Simulation summary

Cs₂I₆O₁₈Pt in R-3 by r²SCAN → C15 1.2 GPa
As₄BaCa₆O₁₇ in R-3m by r²SCAN → C11 154 GPa, C12 86.5 GPa, C13 53.4 GPa, C33 137 GPa, C44 41.7 GPa, C14 -6.8 GPa